Computed values

At the DFT-LDA level, Nb3MoS4Se4 (space group Pm) (remark: doubtful) shows a DOS within ~0.4 eV of EF of 0.580 states/eV per atom.
According to RPBE, rock-salt SnAs (remark: doubtful) has a DOS within ~0.4 eV of EF of 0.365 states/eV per atom.